{"formula": "trigonal Rb2LiAlH6", "sg": "P-3m1", "xc": "r2SCAN", "formation energy from the elements [eV per atom]": -0.4}
{"formula": "cubic NaLiAgSb", "sg": "F-43m", "xc": "r2SCAN", "formation energy from the elements [eV per atom]": -0.5}
{"formula": "monoclinic Ca3CdF4Cl4", "sg": "Pm", "xc": "HSE06+D3(BJ)", "formation energy from the elements [eV per atom]": -3.0}
{"formula": "triclinic Ga4In2N2SbAs3", "sg": "P1", "xc": "r2SCAN", "formation energy from the elements [eV per atom]": -0.3}
{"formula": "monoclinic Rb2NaInCl4", "sg": "P2/m", "xc": "PBEsol", "formation energy from the elements [eV per atom]": -1.6}
{"formula": "tetragonal TaAu6Al", "sg": "P4/mmm", "xc": "PBEsol", "formation energy from the elements [eV per atom]": 0.0}
{"formula": "hexagonal NaSnAs", "sg": "P63mc", "xc": "PET-MAD-S 1.6+D3(BJ) (machine-learned potential)", "formation energy from the elements [eV per atom]": -0.4}
{"formula": "monoclinic Y3LuB4", "sg": "Cm", "xc": "MACE-MPA-0 (machine-learned potential)", "formation energy from the elements [eV per atom]": -0.4}
{"formula": "Mo2RhCo", "sg": "Pmmm", "xc": "HSE06", "formation energy from the elements [eV per atom]": 0.1}
{"formula": "monoclinic Al2SSe2", "sg": "Cm", "xc": "r2SCAN", "formation energy from the elements [eV per atom]": -1.1}
{"formula": "tetragonal SnGe4C", "sg": "I-4m2", "xc": "HSE06", "formation energy from the elements [eV per atom]": 0.5}
{"formula": "triclinic Ra3Sr3Se2O4", "sg": "P-1", "xc": "r2SCAN", "formation energy from the elements [eV per atom]": -2.5}
{"formula": "monoclinic Ba2SrCaS4", "sg": "P2/m", "xc": "r2SCAN", "formation energy from the elements [eV per atom]": -2.4}
{"formula": "trigonal Sn3WS2Se3", "sg": "P3m1", "xc": "rVV10", "formation energy from the elements [eV per atom]": -0.1}
{"formula": "monoclinic Sr2CaNi3Si6", "sg": "C2/m", "xc": "SevenNet-0 (machine-learned potential)", "formation energy from the elements [eV per atom]": -0.6}
{"formula": "Y2Mn2CoNiGe4", "sg": "C222", "xc": "r2SCAN", "formation energy from the elements [eV per atom]": -0.6}
{"formula": "Ag2InSnSb2", "sg": "R3m", "xc": "rev-vdW-DF2", "formation energy from the elements [eV per atom]": 0.1}
{"formula": "monoclinic SbAsTeSe2", "sg": "Cm", "xc": "LDA", "formation energy from the elements [eV per atom]": -0.1}
{"formula": "monoclinic Ba2CaTaO6", "sg": "C2/m", "xc": "LDA", "remark": "doubtful: it includes the strain energy of another functional's geometry", "formation energy from the elements [eV per atom]": -3.2}
{"formula": "rhombohedral LiLuSi2O6", "sg": "R-3", "xc": "PBEsol", "formation energy from the elements [eV per atom]": -2.9}
{"formula": "tetragonal PtAgCu2", "sg": "P4mm", "xc": "r2SCAN", "formation energy from the elements [eV per atom]": 0.0}
{"formula": "orthorhombic TiTa2Ru", "sg": "Immm", "xc": "HSE06", "formation energy from the elements [eV per atom]": -0.4}
{"formula": "In4NAs2Sb", "sg": "I-4", "xc": "PET-MAD-S 1.6 (machine-learned potential)", "formation energy from the elements [eV per atom]": -0.2}
{"formula": "orthorhombic CaPd2As3P", "sg": "Imm2", "xc": "revTPSS", "remark": "doubtful: it includes the strain energy of another functional's geometry", "formation energy from the elements [eV per atom]": -0.3}